| formula | symmetry | case | functional | remark | result |
|---|---|---|---|---|---|
| V2W8Mo2O35 | C2 | - | r²SCAN+rVV10 | - | volume 13 Å3/atom |
| monoclinic Al4Ni3O9 | C2/m, No. 12 | - | HSE | - | bulk modulus calculated with the HSE06 hybrid functional 188 GPa; G_HSE06 103 GPa; E (HSE06) 261 GPa |
| cubic PtZn3 | Pm-3m, No. 221 | (211) facet | r²SCAN | - | work function φ 4.5 eV |
| Ba16GdSc15O40 | Pm | - | r²SCAN | the magnetic order is undecided | highest magnetic moment on any atom 6.83 μB; magnetization 0.07 T; lowest energy among non-FM spin configurations, referenced to FM 0.0 meV per magnetic atom |